First-principles data

Compound & System & Functional & Remark & Isotropic part a$_{iso}$ of the ¹⁸¹Ta hyperfine tensor [MHz] \\
\hline
beta-silicon nitride & interstitial tantalum atom (Ta$_{\mathrm{i}}$), charge 0, spin 1/2, about S6 symmetry, nucleus: Ta with 6 N at 2.44 Å and 6 Si at 2.76 Å, part of the defect and with the most spin & HSE06 & transition-metal guests' couplings missed their lab check; much of the isotropic part may be the PAW potential's error; the PAW potential made test molecules' isotropic parts too large; the orbital term is left out, and may be large; the isotropic part lacks core polarization; in a test radical the isotropic part was over 25% off the all-electron value & 1794 \\